First-principles data

According to r2SCAN meta-GGA, FeCuSr4O8 [No. 65] has a largest atomic moment of 2.62 μB, a magnetisation of 0.00 T, a size of the spin polarisation at Fermi level of 0.00 % and a lead of parallel spins over the best other order of -20.6 meV per magnetic atom. According to r2SCAN meta-GGA, K8Ba8Nb7ReS32 [Pm] (remark: the magnetic order is undecided) has a largest atomic moment of 0.86 μB, a magnetisation of 0.01 T and a lead of parallel spins over the best other order of 0.0 meV per magnetic atom. According to r2SCAN meta-GGA, AlMn4Sb4 [No. 87] has a largest atomic moment of 3.88 μB, a magnetisation of 0.90 T, a size of the spin polarisation at Fermi level of 37 % and a lead of parallel spins over the best other order of 19 meV per magnetic atom. According to HSE06 hybrid DFT, V2CrGaO6 [No. 146] has a largest atomic moment of 2.44 μB, a magnetisation of 0.00 T and a lead of parallel spins over the best other order of -12 meV per magnetic atom. At the r2SCAN meta-GGA level, GaIrYbGe [No. 62] (remark: the magnetic order is undecided) shows a largest atomic moment of 0.30 μB, a magnetisation of 0.00 T, a size of the spin polarisation at Fermi level of 0.00 % and a lead of parallel spins over the best other order of 0.0 meV per magnetic atom. According to r2SCAN meta-GGA, Co4WGeB2 [No. 140] has a largest atomic moment of 1.11 μB, a magnetisation of 0.00 T, a size of the spin polarisation at Fermi level of 0.00 % and a lead of parallel spins over the best other order of -48 meV per magnetic atom. According to r2SCAN meta-GGA, Co2UAsN [No. 63] has a largest atomic moment of 1.71 μB, a magnetisation of 0.00 T and a size of the spin polarisation at Fermi level of 25 %. At the r²SCAN+rVV10 level, corundum-type V2O3 [R-3c] (remark: the magnetic order is undecided) shows a largest atomic moment of 1.35 μB and a magnetisation of 0.00 T. When it is measured, the ordered moment is 1.2 μB (for V). According to r2SCAN meta-GGA, PbPt24Ni7 [No. 221] (remark: the magnetic order is undecided) has a largest atomic moment of 1.21 μB, a magnetisation of 0.12 T, a size of the spin polarisation at Fermi level of 6 % and a lead of parallel spins over the best other order of -2 meV per magnetic atom. At the r²SCAN+U level, CoBa3O5 [No. 140] shows a largest atomic moment of 2.95 μB, a magnetisation of 0.00 T and a lead of parallel spins over the best other order of -1 meV per magnetic atom. According to r2SCAN meta-GGA, Ni17Co16Lu15 [No. 216] has a largest atomic moment of 1.49 μB, a magnetisation of 0.36 T, a size of the spin polarisation at Fermi level of 55 % and a lead of parallel spins over the best other order of 8 meV per magnetic atom. According to r2SCAN meta-GGA, Mn3Ta3N [No. 109] (remark: the magnetic order is undecided) has a largest atomic moment of 3.09 μB, a magnetisation of 0.32 T, a size of the spin polarisation at Fermi level of 22 % and a lead of parallel spins over the best other order of -60 meV per magnetic atom. According to r2SCAN meta-GGA, Ti5Cs3O11 [No. 11] (remark: the magnetic order is undecided) has a largest atomic moment of 0.22 μB, a magnetisation of 0.02 T, a size of the spin polarisation at Fermi level of 66 % and a lead of parallel spins over the best other order of -4 meV per magnetic atom. At the r2SCAN meta-GGA level, zirconium [No. 140] shows a largest atomic moment of 0.32 μB, a magnetisation of 0.00 T, a size of the spin polarisation at Fermi level of 0.00 % and a lead of parallel spins over the best other order of -13 meV per magnetic atom. At the HSE06 hybrid DFT level, Mo8Pb7KO32 [No. 81] shows a largest atomic moment of 0.08 μB and a magnetisation of 0.02 T. At the r²SCAN+rVV10 level, CaMg2Mn2(CN2)5 [P-1] shows a largest atomic moment of 4.18 μB, a magnetisation of 0.00 T and a lead of parallel spins over the best other order of -34 meV per magnetic atom. At the r²SCAN+rVV10 level, Sr2Eu2Te3 [R-3m] (remark: the magnetic order is undecided) shows a largest atomic moment of 7.08 μB, a magnetisation of 0.00 T, a size of the spin polarisation at Fermi level of 0.00 % and a lead of parallel spins over the best other order of 0.0 meV per magnetic atom. According to r2SCAN meta-GGA, AlFe2C [No. 194] has a largest atomic moment of 1.61 μB, a magnetisation of 0.00 T, a size of the spin polarisation at Fermi level of 0.00 % and a lead of parallel spins over the best other order of -57.9 meV per magnetic atom. According to r²SCAN+rVV10, Pr7O8Te2 [I4mm] (remark: 4f moments left out; the magnetic order is undecided) has a largest atomic moment of 0.06 μB, a magnetisation of 0.02 T and a size of the spin polarisation at Fermi level of 29 %. According to r²SCAN+U, Fe2YO5 [No. 59] has a largest atomic moment of 3.54 μB, a magnetisation of 0.00 T and a lead of parallel spins over the best other order of -9 meV per magnetic atom. At the r2SCAN meta-GGA level, BeAg24Sr7F48 [No. 1] (remark: the magnetic order is undecided) shows a largest atomic moment of 0.45 μB, a magnetisation of 0.00 T and a lead of parallel spins over the best other order of 0.0 meV per magnetic atom. According to r²SCANh, Ga15MnY16O48 [No. 1] (remark: the magnetic order is undecided) has a largest atomic moment of 3.35 μB and a magnetisation of 0.05 T. According to r2SCAN meta-GGA, ZrFeSb [F-43m] has a largest atomic moment of 1.66 μB, a magnetisation of 0.20 T, a size of the spin polarisation at Fermi level of 99 % and a lead of parallel spins over the best other order of 12 meV per magnetic atom. According to r2SCAN meta-GGA, NaSc4N3 [R-3m] (remark: the magnetic order is undecided) has a largest atomic moment of 0.16 μB, a magnetisation of 0.00 T, a size of the spin polarisation at Fermi level of 0.00 % and a lead of parallel spins over the best other order of -3 meV per magnetic atom.